Computed values

solid Hf(BH4)4, molecular crystal, space group P-43m, 1 formula unit per primitive cell, hypothetical packing copied from the Zr analogue by PBE0-D4//rev-vdW-DF2 (remark: the same calculation in rev-vdW-DF2 missed its lab check on differences between like compounds; melting and decomposition are ignored; the crystal has an imaginary mode) → log10 VP (Pa, -25 °C) 3.3, log10 VP (Pa, 25 °C) 5.0, log10 VP (Pa, 75 °C) 6.1, sublimation temperature at 1 Torr vapor pressure 222 K
silicon (Fd-3m, #227), ordered alloy with Ti substituting for 1 of 16 Si atoms, F-43m Si15Ti cell, zero net charge, [111] tensile loading, transverse and shear stresses relaxed by r2SCAN → volume strain ε_V in tension at ε = 1% 0.5 %, volume strain ε_V in tension at ε = 2.5% 1.3 %, volume strain ε_V in tension at ε = 5% 2.6 %, volume strain ε_V in tension at ε = 7.5% 4.0 %, volume strain ε_V in tension at ε = 10% 5.4 %, volume strain ε_V in tension at ε = 12.5% 7.0 %
ZrO2 (polar orthorhombic, No. 29) doped with Y and Ta on 6.25% and 6.25% of the cation sites respectively, epitaxial constraint: polar phase (001), biaxial strain -2%, orientation of lowest energy for this phase, 1 SQS, Zr28Y2Ta2O64 by PBEsol (remark: not checked against measurements) → shortest pseudocubic lattice parameter 4.957 Å, pseudocubic lattice parameter b_pc, with a_pc ≤ b_pc ≤ c_pc 5.155 Å, longest pseudocubic lattice parameter 5.279 Å
gaseous In(dmamp), dmamp: 1-dimethylamino-2-methyl-2-propoxo by PBE0-D3(BJ) → interatomic distance between the central indium atom and the oxygen atom of the ligand 2.071 Å, interatomic distance between the central indium atom and the nitrogen atom of the ligand 2.600 Å, intrinsic atomic orbital partial charge on the central indium 0.40 e, Bader partial charge on the In centre 0.67 e
ordered Hf0.5Zr0.5O2 (Pc, #7), C_O–H_i, polar orthorhombic phase, Hf and Zr in alternate (001) planes, charge -3, at a 4-fold site of O, C1 symmetry, atom: the defect's H, with 1 Zr, 2 Hf and 5 O as neighbours by r2SCAN (remark: the structure may be metastable in r2SCAN) → single-atom spring constant k_max along the stiffest direction with all other atoms clamped 8.37 eV/Å², on-site force constant along the intermediate principal axis (all other atoms fixed) 5.85 eV/Å², smallest eigenvalue of the on-site force-constant matrix with all other atoms held fixed 3.91 eV/Å², harmonic zero-point energy difference (H minus D) 68 meV
zero-bias junction of FE Hf0.5Zr0.5O2(111) (Pca2_1) with N-terminated MoN(0001) on both sides, 6 cation planes thick, ordered alloy, NiAs-type MoN strained to fit the film, abrupt single-domain model, polarization counted from cubic fluorite, at the interface that the polarization points away from by r2SCAN+rVV10 (remark: not checked against measurements; the electrode is strained by up to 5.4%; an electrode reconstructed) → area-normalised count of contacts from film hafnium to electrode nitrogen 2.2 per nm², shortest Hf(film)–N(electrode) distance 2.46 Å, ⟨d⟩ of Hf(film)–N(electrode) contacts 2.46 Å, area-normalised count of contacts from film hafnium to electrode molybdenum 2.2 per nm², shortest Hf(film)–Mo(electrode) distance 3.62 Å, ⟨d⟩ of Hf(film)–Mo(electrode) contacts 3.62 Å
a-InGaZnO4, O atom (bonded to 2 In, 1 Ga and 1 Zn; 2.53 Å from the defect) at an O vacancy (charge 0; the missing O was bonded to 3 In and 1 Zn; nearest metals Zn at 1.6 Å, In at 1.6 Å, In at 2.3 Å, In at 2.5 Å and Ga at 3.6 Å) by r2SCAN (remark: not checked against measurements; a learned potential made the glass; with the core hole its sign may differ) → O 1s binding energy shift in the initial-state approximation, relative to the O mean in the pristine film 0.45 eV, initial-state contribution to the O 1s binding energy shift, referenced to the same atom with no defect present 0.16 eV
Ru(CH2CHCHCH2) adsorbate on Ru(10-15) by optB88-vdW//rev-vdW-DF2 (remark: the same calculation in rev-vdW-DF2 missed its lab check) → E_f [reference phases: Ru(s), CH4(g), H2(g)] 2.20 eV
hydroxyl-covered monoclinic HfO2(-111) with OH densities of 2.3 nm⁻² (terminal) and 2.3 nm⁻² (bridging), N atom (in C10H31N5Ta; bonded to H, 2 C and Ta; donating an H bond to O) of reacted Ta(NMe2)5 (turned into C10H31N5Ta (with H from the slab, on Hf and O)), surface concentration Γ = 0.76 nm⁻² by HSE06 ΔSCF on r2SCAN+rVV10 geometries (remark: its lab check passed, but had no case like this; other products may be lower) → N 1s XPS peak position on a binding-energy scale zeroed at the adsorbate-free surface's vacuum level and calibrated with one measured line 404.68 eV
N vacancy near the interface of a Si3N4 layer on the polar faces of Al0.25Ga0.75N, 0.8 Å into the Al0.25Ga0.75N from interface 2 (N-face (000-1) Al0.25Ga0.75N against Si3N4), site bonded to 3 Ga + 1 Si by HSE06 (remark: one site in one model; shallow levels aren't counted) → charge state with minimum formation energy at the Al0.25Ga0.75N VBM 3 e, stable charge state at the CBM of Al0.25Ga0.75N -1 e
polar orthorhombic (Pca21) ZrO2 with In on 6.25% of the cation sites and compensating vacancies on 1.56% of the O sites, fully relaxed, single Zr30In2O63 SQS by LDA (remark: not checked against measurements) → bulk modulus (Voigt–Reuss–Hill average) 222 GPa, G_VRH 101 GPa
dangling bond on an N atom bonded to two Si, near the Si2N2O–Si(001) interface, 0.9 Å into the amorphous Si2N2O from interface 1, total charge 0, reaction: N-H → bare N + H in a nearby bond by RPBE (remark: one path at one site in one model; the bonds that change differ from those named; not checked against measurements) → energy of the initial state relative to the neutral passivated site alone 0.27 eV, energy of the transition state relative to the neutral passivated site alone 2.57 eV, energy of the final state relative to the neutral passivated site alone 0.82 eV